First-principles data

wurtzite aluminium nitride, antisite N on the Al sublattice, charge 0, atom: Al with 4 N at 1.80 to 1.91 Å, 4.0 Å from the defect by HSE06 ΔSCF on r²SCAN geometries (remark: such values missed their lab check, which had only other elements) => Al 2p BE shift vs. pristine crystal -0.70 eV